Computed values

## HfCrIr2 (P2/m)
DFT (PBEsol) results
volume: 14.8 Å³/atom

## Cd4MgSTe4 (Cm)
DFT (r2SCAN) results
directional harmonic mean hole mass ⟨1/m<sub>h</sub>*⟩⁻¹: 0.279 mₑ

## ordered Ta<sub>3</sub>Te<sub>1.5</sub>S<sub>0.5</sub> (Amm2, no. 38), pressurized to 2 GPa
r2SCAN+D3(BJ) results
volume: 20.7 Å³/atom

## YIr2Si2 (P4/nmm), +1.2% uniaxial strain along [001]
DFT (PBEsol) results
near-Fermi-level density of states (DOS, window half-width ≈ 0.2 eV): 0.517 states/eV per atom
strain-induced change in total energy: 1.247 meV atom⁻¹
uniaxial stress (+ tensile, − compressive): 2.146 GPa

## FeNi6Ge (P4/mmm), +1.6% uniaxial strain along [001]
PBEsol+DMFT results
maximum PM-phase persistent d-shell moment: 2.574 Bohr magnetons
largest equal-time local magnetic moment of any d shell: 2.787 Bohr magnetons

## MnRu<sub>4</sub>CuGa<sub>2</sub> (P4/mmm, no. 123)
PET-OMat-S (machine-learned potential) results
min. optical phonon freq. at Γ (imag. as negative): 49.83 cm^-1

## KAu2PO4 (I-42m)
DFT (r2SCAN) results
mass density: 7.554 g/cm^3
mean distance to the closest neighbouring atom: 1.907 Å
a: 5.931 Å
cell length c: 6.598 Å
mean Au-site bond distance (CN = 4): 2.378 Å

## Y<sub>2</sub>FeAu (P4/mmm, no. 123), -1.5% isotropic strain within the (001) plane
hybrid DFT (HSE06) results
remark: doubtful
near-Fermi-level density of states (DOS, window half-width ≈ 0.2 eV): 0.510 states/eV per atom
maximum local spin moment: 2.653 Bohr magnetons

## Sr<sub>3</sub>NiO<sub>4</sub> (Pm-3m, no. 221)
DFT (r2SCAN) results
remark: not the ground state
volume: 15.4 Å³/atom

## SnBrI (Pnma, no. 62), +0.5% isotropic strain within the (001) plane
hybrid DFT (HSE06) results
calculated bandgap: 3.03 eV

## Pt<sub>10</sub>FeNi (P2/m, no. 10)
PET-OMat-S (machine-learned potential) results
remark: not the ground state
volume: 15.2 Å³/atom

## AgTlBr2Cl2 (Cm)
B1WC results
calculated bandgap: 1.99 eV

## tetragonal SrCuO<sub>2</sub>
RPA@r2SCAN results
formation energy: -1.91 eV atom⁻¹

## VGaF<sub>3</sub> (Pm-3m, no. 221)
r2SCAN+rVV10 results
electron effective mass m*: 0.49 mₑ

## NiPdGe<sub>2</sub> (P2<sub>1</sub>/m, no. 11)
DFT (PBEsol) results
near-Fermi-level density of states (DOS, window half-width ≈ 0.2 eV): 0.291 states/eV per atom

## PtSn<sub>2</sub>Ta<sub>2</sub>S<sub>10</sub> (P-3m1, no. 164)
GAM results
near-Fermi-level density of states (DOS, window half-width ≈ 0.4 eV): 0.251 states/eV per atom